Compound	Space group	Method	Result
monoclinic GdWO4Cl	C2/m, monoclinic	r2SCAN	shortest W–O bond length 1.76 Å; shortest Gd–O bond length 2.33 Å; shortest Gd–Cl bond length 2.75 Å
orthorhombic Li2Hg8In3	Cmmm, orthorhombic	r2SCAN	shortest Li–Hg bond length 2.76 Å; shortest Hg–In bond length 3.01 Å
orthorhombic Ca2MgAs2	Cmc2_1, orthorhombic	r2SCAN+rVV10	shortest Mg–As bond length 2.58 Å; shortest Ca–As bond length 2.92 Å
Sr2BN2Br	R-3m	r2SCAN	shortest B–N bond length 1.34 Å; shortest Sr–N bond length 2.52 Å; shortest Sr–Br bond length 3.29 Å